First-principles data

1. orthorhombic Nd2US5 (Pnma, #62), (110) surface plane, outermost layer S, subsurface 2 S: DFT-r2SCAN surface energy per unit area 0.73 J/m²
2. cubic Ag3TiSe4 (P-43m, #215), (100) surface plane, outermost layer half a plane of Ag, subsurface 2 Se: r2SCAN+rVV10 surface energy per unit area 0.41 J/m²
3. beta-BiTaO4, (001) surface plane, outermost layer O, subsurface Bi, O, O, Ta and O: DFT-r2SCAN surface energy per unit area 0.86 J/m²
4. monoclinic Bi2Ti4O11 (C2/m, #12), (110) surface plane, outermost layer Bi, subsurface O: DFT-r2SCAN surface energy per unit area 0.70 J/m²